First-principles data

crystal  space group  system  method  remark  result
pristine Ru(0001)  -  C atom (in C10H9Ru; bonded to H, 2 C and Ru, and to Ru of the surface; one of 2 alike) of the adsorbed product of the step RuCp2 → C10H9Ru* + H* (RuCp2 dissociates at a C-H bond of a ring), coverage 0.99 per nm²  RPBE ΔSCF on r²SCAN+rVV10 geometries  not checked against measurements; the product may have lower forms  core-level C 1s binding-energy shift (relative to C bonded to H, 2 C and Ru in gaseous RuCp2, after adding the adsorbate-free surface's work function) -0.64 eV
adsorbate-free (111) surface of CoSi2 with Si/Co/Si as its top three atomic layers  -  C atom (in C2H8NSi; bonded to 3 H and N; one of 2 alike) of reacted SiH3(NMe2) (split into C2H8NSi (on Co and Si) and H (on Co and Si)), coverage 0.91 per nm²  RPBE ΔSCF on r²SCAN+rVV10 geometries  not checked against measurements; other products may be lower  core-level C 1s binding-energy shift (relative to C bonded to 3 H and N in gaseous SiH3(NMe2), after adding the adsorbate-free surface's work function) -0.78 eV
a-SiO2 (4.1 OH/nm²)  -  C atom (in C3H7AlO; bonded to 3 H and C; one of 2 alike) of the adsorbed product of the step O-H* + O-AlMe(OiPr)* → (O)2Al(OiPr)* + CH4 (earlier: AlMe2(OiPr) monomer binds at O-H and loses Me as CH4), coverage 0.69 per nm²  HSE06 ΔSCF on r²SCAN+rVV10 geometries  not checked against measurements; one small patch, and a learned potential made the glass; the surface is metastable, as it has a lower form; the product may have lower forms  core-level C 1s binding-energy shift (relative to C bonded to 3 H and C in gaseous AlMe2(OiPr)) 0.43 eV
bare Mo(110)  -  C atom (bonded to 3 H and In, and to Mo of the surface) of intact adsorbed InMe3, coverage 0.89 per nm²  PBEsol ΔSCF on r²SCAN+rVV10 geometries  not checked against measurements; partly dissociated, with a bond stretched by over 18%; at best metastable, as a reacted form is lower  core-level C 1s binding-energy shift (relative to C bonded to 3 H and In in gaseous InMe3, after adding the adsorbate-free surface's work function) -1.49 eV
bare Co(0001)  -  C atom (in CO; bonded to O, and to 3 Co of the surface) of the adsorbed product of the step Ru(dmbd)(CO)3 → Ru(dmbd)(CO)2* + CO* (dmbd = 2,3-dimethylbutadiene), coverage 1.19 per nm²  PBEsol ΔSCF on r²SCAN+rVV10 geometries  not checked against measurements; the product may have lower forms  core-level C 1s binding-energy shift (relative to C bonded to O and Ru in gaseous Ru(dmbd)(CO)3, after adding the adsorbate-free surface's work function) -2.61 eV
hydroxylated monoclinic ZrO2(-111), with 4.5 bridging OH per nm²  -  C atom (in C12H33HfN4; bonded to 3 H and C; one of 4 alike) of reacted Hf(NEtMe)4 (turned into C12H33HfN4 (with H from the slab, on O and Zr)), coverage 0.75 per nm²  r²SCAN ΔSCF on r²SCAN+rVV10 geometries  not checked against measurements; other products may be lower  core-level C 1s binding-energy shift (relative to C bonded to 3 H and C in gaseous Hf(NEtMe)4) -0.84 eV; initial-state part of the C 1s shift (relative to C bonded to 3 H and C in gaseous Hf(NEtMe)4) 0.48 eV; final-state (screening) part of the C 1s shift (relative to C bonded to 3 H and C in gaseous Hf(NEtMe)4) -1.32 eV
Ir(111), with a quarter layer of O in fcc hollows (2×2)  -  C atom (bonded to 3 H and Si; one of 3 alike) of intact adsorbed SiMe3Cl, coverage 0.98 per nm²  RPBE ΔSCF on r²SCAN+rVV10 geometries  not checked against measurements; at best metastable, as a reacted form is lower; the hole is probably overscreened in this small cell  core-level C 1s binding-energy shift (relative to C bonded to 3 H and Si in gaseous SiMe3Cl, after adding the adsorbate-free surface's work function) -0.44 eV
hydroxylated α-Al2O3(0001) termination with 15.3 μ-OH/nm²  -  C atom (in C12H27HfO3; bonded to O and 3 C; one of 3 alike) of the adsorbed product of the step O-H* + Hf(OtBu)4 → O-Hf(OtBu)3* + tBuOH, coverage 0.73 per nm²  r²SCAN ΔSCF on r²SCAN+rVV10 geometries  not checked against measurements; the product may have lower forms  core-level C 1s binding-energy shift (relative to C bonded to O and 3 C in gaseous Hf(OtBu)4) -1.26 eV; initial-state part of the C 1s shift (relative to C bonded to O and 3 C in gaseous Hf(OtBu)4) -0.53 eV; final-state (screening) part of the C 1s shift (relative to C bonded to O and 3 C in gaseous Hf(OtBu)4) -0.73 eV
bare amorphous InGaZnO4  -  C atom (bonded to 3 H and N; one of 4 alike) of intact adsorbed SiMe2(NMe2)2, coverage 0.86 per nm²  r²SCAN ΔSCF on r²SCAN+rVV10 geometries  not checked against measurements; one small patch, and a learned potential made the glass  core-level C 1s binding-energy shift (relative to C bonded to 3 H and N in gaseous SiMe2(NMe2)2) 0.93 eV; initial-state part of the C 1s shift (relative to C bonded to 3 H and N in gaseous SiMe2(NMe2)2) 2.10 eV; final-state (screening) part of the C 1s shift (relative to C bonded to 3 H and N in gaseous SiMe2(NMe2)2) -1.17 eV
hydroxylated (-111) face of monoclinic-phase HfO2 bearing 2.3 terminal and 2.3 bridging OH groups per square nanometer  -  C atom (bonded to 3 H and Al, and to Hf of the surface) of intact adsorbed AlMe2(OiPr), coverage 0.76 per nm²  PBEsol ΔSCF on r²SCAN+rVV10 geometries  not checked against measurements  core-level C 1s binding-energy shift (relative to C bonded to 3 H and Al in gaseous AlMe2(OiPr)) -1.52 eV
chlorine-passivated Si(100)-2×1 surface with a single Cl on every dimer atom  -  C atom (in C3H6O2; bonded to 3 H and C) of reacted EtCOOH (inserted into a surface Si-Si bond), coverage 0.85 per nm²  PBEsol ΔSCF on r²SCAN+rVV10 geometries  not checked against measurements; other products may be lower  core-level C 1s binding-energy shift (relative to C bonded to 3 H and C in gaseous EtCOOH) -0.75 eV
pristine Rh(111)  -  C atom (in CH3Cl2Si; bonded to 3 H and Si) of reacted SiMeCl3 (split into CH3Cl2Si (on Rh) and Cl (on Rh)), coverage 1.01 per nm²  RPBE ΔSCF on r²SCAN+rVV10 geometries  not checked against measurements; other products may be lower  core-level C 1s binding-energy shift (relative to C bonded to 3 H and Si in gaseous SiMeCl3, after adding the adsorbate-free surface's work function) -1.79 eV
bare MgO(100) surface  -  C atom (bonded to 2 C and N) of intact adsorbed aniline, coverage 0.71 per nm²  PBEsol ΔSCF on r²SCAN+rVV10 geometries  not checked against measurements  core-level C 1s binding-energy shift (relative to C bonded to N and 2 C in gaseous aniline) -0.38 eV
4H-SiC with SiO2 films on its polar faces (model 4)  -  C atom (bonded to 1 F at 1.39 Å and 3 C at 1.63 Å; bonded to the added F; 0.9 Å into the 4H-SiC from the interface at the Si face (0001) of 4H-SiC) at a C dangling bond (backed by three C, a C on a Si site of the top layer) with added F (charge 0; 0.2 Å into the 4H-SiC from the interface at the Si face (0001) of 4H-SiC) in a stack  PBEsol ΔSCF on HSE06 geometries  atoms' shifts narrowly missed their lab check; one small model of the interface  core-level C 1s binding-energy shift (relative to the mean line inside the 4H-SiC without the defect) 4.64 eV; initial-state part of the C 1s shift (relative to the mean line inside the 4H-SiC without the defect) 4.21 eV; final-state (screening) part of the C 1s shift (relative to the mean line inside the 4H-SiC without the defect) 0.43 eV
pristine Cu(111)  -  C atom (bonded to O and Ru) of intact adsorbed tricarbonyl(1,3-cyclohexadiene)ruthenium, coverage 1.14 per nm²  RPBE ΔSCF on r²SCAN+rVV10 geometries  not checked against measurements; at best metastable, as a reacted form is lower  core-level C 1s binding-energy shift (relative to C bonded to O and Ru in gaseous Ru(chd)(CO)3, after adding the adsorbate-free surface's work function) -1.63 eV
bare β-Si3N4(0001)  -  C atom (in C2H5; bonded to 3 H and C) of reacted ZnEt2 (split into C2H5Zn (on N and Si) and C2H5 (on Si)), coverage 0.67 per nm²  PBEsol ΔSCF on r²SCAN+rVV10 geometries  not checked against measurements; the surface is metastable, as it has a lower form; other products may be lower  core-level C 1s binding-energy shift (relative to C bonded to 3 H and C in gaseous ZnEt2) -0.61 eV
pristine W(110)  -  C atom (bonded to 2 H, C and Ru; one of 2 alike) of intact adsorbed tricarbonyl(2,3-dimethylbutadiene)ruthenium, coverage 0.88 per nm²  RPBE ΔSCF on r²SCAN+rVV10 geometries  not checked against measurements; at best metastable, as a reacted form is lower  core-level C 1s binding-energy shift (relative to C bonded to 2 H, C and Ru in gaseous Ru(dmbd)(CO)3, after adding the adsorbate-free surface's work function) -1.34 eV
clean C54-TiSi2(001) slab  -  C atom (in C4F3; bonded to F and 2 C) of reacted hexafluorobutadiene (split into C4F3 (on Si and Ti) and 3 × F (on Ti)), coverage 0.64 per nm²  PBEsol ΔSCF on r²SCAN+rVV10 geometries  not checked against measurements; the thin slab distorts; the surface is metastable, as it has a lower form; other products may be lower  core-level C 1s binding-energy shift (relative to C bonded to 2 C and F in gaseous C4F6, after adding the adsorbate-free surface's work function) -4.09 eV
dimerized (100) surface of Si0.5Ge0.5 with (2×1) periodicity and one hydrogen atom adsorbed on each dimer atom  -  C atom (in C2H6N; bonded to 3 H and N; one of 2 alike) of reacted Sn(NMe2)4 (split into C6H18N3Sn (on Ge) and C2H6N (on Si)), coverage 0.82 per nm²  r²SCAN ΔSCF on r²SCAN+rVV10 geometries  not checked against measurements; one random arrangement of the alloy; other products may be lower  core-level C 1s binding-energy shift (relative to C bonded to 3 H and N in gaseous Sn(NMe2)4) -1.17 eV; initial-state part of the C 1s shift (relative to C bonded to 3 H and N in gaseous Sn(NMe2)4) 0.42 eV; final-state (screening) part of the C 1s shift (relative to C bonded to 3 H and N in gaseous Sn(NMe2)4) -1.59 eV
bare AlN(10-10) surface  -  C atom (in C4H13N2Si; bonded to 3 H and N; one of 4 alike) of reacted SiH(NMe2)3 (split into C4H13N2Si (on Al and N) and C2H6N (on Al)), coverage 1.08 per nm²  PBEsol ΔSCF on r²SCAN+rVV10 geometries  not checked against measurements; other products may be lower  core-level C 1s binding-energy shift (relative to C bonded to 3 H and N in gaseous SiH(NMe2)3) -0.25 eV
4H-SiC  P63mc  Si on C's site next to interstitial F, 4H polytype, charge -1, on the C site with 4 Si at 1.88 to 1.90 Å, atom: C with 4 Si at 1.84 to 1.93 Å and 1 F at 2.29 Å, 2.3 Å from the defect  HSE06 ΔSCF on r²SCAN geometries  such values missed their lab check  core-level C 1s binding-energy shift (relative to the same site in the perfect crystal) -0.81 eV; core-level C 1s binding-energy shift (relative to the mean over C's sites in the perfect crystal) -0.78 eV
bare RuAl(110)  -  C atom (bonded to 2 H, O and C; one of 4 alike) of intact adsorbed Si(OEt)4, coverage 1.00 per nm²  PBEsol ΔSCF on r²SCAN+rVV10 geometries  not checked against measurements; at best metastable, as a reacted form is lower  core-level C 1s binding-energy shift (relative to C bonded to 2 H, O and C in gaseous Si(OEt)4, after adding the adsorbate-free surface's work function) -1.12 eV